Formula & Symmetry & Case & Functional & Result & observed \\
\hline
CuPt-ordered GaAlAs2 & R3m & +2.4% biaxial strain in the (0001) plane & GFN1-xTB (tight binding) & V/N 23.6 Å³ per atom & - \\
In2Ga8As5Sb5 & Cm & +2% biaxial strain in the (001) plane & PBEsol & maximum distance from As to its first-shell neighbors 2.646 Å; strain along the (001) plane normal -1.669 % & - \\
L12 MnPt3 & No. 221 & - & AM05 & computed band gap Eg 0.00 eV & - \\
Mo3WS8 & No. 44 & biaxial ε∥ = -2%, (010) plane & r2SCAN+D3(BJ) & computed band gap Eg 1.09 eV & - \\
Mg10SSe8Te & No. 8 & - & PBEsol & ⟨dNN⟩ (Mg site, 4-fold coordination) 2.581 Å & - \\
HfZr2TiO8 & No. 6 & ε_biax = +3% in the (001) plane, all other strains zero & PBEsol & hole effective mass (harmonic mean over directions) 2.857 m_0; strain energy per atom 27.33 meV/atom; avg. in-plane stress (+ = tension) 7.173 GPa & - \\
cubic SrF2 & Fm-3m & +2.4% biaxial strain in the (110) plane & PBEsol & static k value 7.7 & unstrained SrF2 (Fm-3m): static permittivity 6.5 (300 K, 500 Hz to 100 GHz) \\
NiSe (nickel(II) selenide) & No. 225 & - & rSCAN & electronic density of states near the Fermi level (within about 0.2 eV) 0.649 states/eV per atom; avg. Fermi velocity vF 7.549 10⁵ m/s & - \\